{"compound": "monoclinic cadmium phosphinate", "space_group": "C2/c", "method": "r2SCAN+rVV10", "shear modulus of elasticity [GPa]": 9.0, "elastic modulus (E) [GPa]": 24.2, "lateral contraction ratio ν": 0.34, "crystallographic density Dx [g cm⁻³]": 3.13, "hydrostatic bulk modulus [GPa]": 23.9, "elastic anisotropy (universal index)": 1.2}
{"compound": "tetragonal Cu2 Mg1 Sn1 Te4", "space_group": "P-42m", "method": "r2SCAN+rVV10", "shear modulus of elasticity [GPa]": 18.9, "elastic modulus (E) [GPa]": 50.3, "lateral contraction ratio ν": 0.33, "crystallographic density Dx [g cm⁻³]": 5.49, "hydrostatic bulk modulus [GPa]": 49.8, "elastic anisotropy (universal index)": 0.72}
{"compound": "hexagonal Ca2 Ga3 Rh1", "space_group": "P6₃/mmc", "method": "DFT (r2SCAN)", "shear modulus of elasticity [GPa]": 50.6, "elastic modulus (E) [GPa]": 125, "lateral contraction ratio ν": 0.23, "crystallographic density Dx [g cm⁻³]": 5.72, "hydrostatic bulk modulus [GPa]": 75.5, "elastic anisotropy (universal index)": 0.20}
{"compound": "LaHf2CuP4", "space_group": "Cmcm", "method": "DFT (r2SCAN)", "shear modulus of elasticity [GPa]": 61.9, "elastic modulus (E) [GPa]": 156, "lateral contraction ratio ν": 0.26, "crystallographic density Dx [g cm⁻³]": 7.24, "hydrostatic bulk modulus [GPa]": 110, "elastic anisotropy (universal index)": 0.33}